DFT results

## SrMg2Bi2 in I4/mmm
r2SCAN results
strong-absorption onset (α = 10 μm⁻¹): 1.765 eV
589 nm reflectivity: 46.12 %
optical constant n at 589 nm: 4.705
optical extinction coefficient at a wavelength of 589 nm: 1.544
optical constant n at 193 nm: 0.745
optical extinction coefficient at a wavelength of 193 nm: 2.035

## tetragonal SrAl2Te4 in I422, #97, under biaxial strain of -0.75% in the (001) plane
r2SCAN results
lowest ω_opt(Γ) (< 0 if imaginary): 40.86 cm⁻¹
direction-averaged optical dielectric constant: 6.497
directionally averaged long-wavelength refractive index: 2.549

## Cs2TeN2 in R-3m
SCAN results
average volume per atom: 35.9 Å3/atom

## orthorhombic Li2BaSnTe2Se2 in Fmm2, #42
r2SCAN results
average volume per atom: 30.5 Å3/atom

## orthorhombic LuNi4Sn in Cmmm, #65
r2SCAN results
computed bandgap: 0.00 eV

## W4TaN5 in P-6m2
MACE-MPA-0 (machine-learned potential) results
Voigt–Reuss–Hill shear modulus: 176.3 GPa
Young's modulus (Voigt–Reuss–Hill average): 466.8 GPa
second-order elastic constant C11: 687.6 GPa
second-order elastic constant C12: 355.5 GPa
second-order elastic constant C13: 270.9 GPa
second-order elastic constant C33: 795.8 GPa

## rhombohedral PtRu in R-3m, #166, lattice parameters set to PtCu values
PBEsol results
basal-plane resistivity due to electron-phonon scattering at room temperature: 8.471 μΩ·cm
phonon contribution to the c-axis resistivity at room temperature: 7.069 μΩ·cm
dimensionless electron–phonon coupling λ_el-ph: 0.526
electron mean free path (EMFP) at room temperature: 5.595 nm

## cubic RuTe2
PBEsol results
Poisson's ratio (Hill): 0.238
longitudinal wave velocity of the polycrystalline aggregate: 5.200 km/s
v_t (polycrystal): 3.047 km/s
θ_D from elastic constants: 359.9 K

## tetragonal BaMg2AgGe in I4mm, #107
r2SCAN results
average volume per atom: 25.6 Å3/atom

## Ni2In-type CaH2 in P6_3/mmc, #194, input structure in space group P63/mmc
HSE12 results
computed lowest direct band-gap energy E_dir: 3.821 eV

## tetragonal Pt3Ni2Au in P4/mmm, #123, at 2.5 GPa
PBEsol results
length of lattice vector a: 2.725 Å
unit-cell edge length c: 11.11 Å
mass density: 18.11 g/cm^3
⟨d_NN⟩: 2.600 Å
shortest Pt nearest-neighbour distance: 2.571 Å
maximum first-shell bond length around platinum: 2.865 Å

## cubic double perovskite Sr2AlNbO6
LAK results
computed bandgap: 3.37 eV

## Ti4GaGe in P4/mmm
optB88-vdW results
remark: doubtful: it includes the strain energy of another functional's geometry
ΔE_f: -0.38 eV/atom

## Cs2TiBr5I in I4mm
PBEsol results
hole effective mass (harmonic mean over directions): 0.796 m0
Voigt–Reuss–Hill shear modulus: 5.99 GPa
Young's modulus (Voigt–Reuss–Hill average): 15.22 GPa
second-order elastic constant C11: 20.31 GPa
second-order elastic constant C12: 5.07 GPa

## hexagonal YCuSi in P-6m2, #187
HSE06 results
density of states N(E) averaged over approximately E_F ± 0.2 eV: 0.457 states/eV per atom
average Fermi velocity: 5.923 10⁵ m/s

## trigonal Ga3N2P in P31m, #157
PBEsol results
ΔE_f: -0.33 eV/atom

## SrCaAl2 in Amm2
HSE06 results
v_t (polycrystal): 2.698 km/s
θ_D from elastic constants: 285.1 K

## monoclinic MgFe2O3 in C2/m, #12
PBEsol results
remark: not the ground state
average volume per atom: 9.4 Å3/atom

## trigonal NbW3Mo2C3 in P3m1, #156
PET-MAD-S 1.6 (machine-learned potential) results
ΔE_f: -0.14 eV/atom

## tetragonal Ba2ZrTiN4 in P4mm, #99, biaxially strained by +2.4% in the (001) plane, cell otherwise fixed
DD-RSH-CAM results
computed bandgap: 2.43 eV

## triclinic CdHgIn2F10 in P-1, #2
r2SCAN results
θ_D from elastic constants: 206.2 K

## rhombohedral LuC3O6H3 in R3m, #160
r2SCAN results
average volume per atom: 9.1 Å3/atom

## orthorhombic ZrRuIrAl in Imm2, #44
HISS+SOC results
computed bandgap: 0.96 eV

## hexagonal ScCo3B2 in P6/mmm, #191, under uniaxial strain of +3% in the [11-20] direction, other dimensions fixed
r2SCAN results
⟨d_NN⟩: 2.167 Å
shortest Co nearest-neighbour distance: 2.034 Å
maximum first-shell bond length around cobalt: 2.046 Å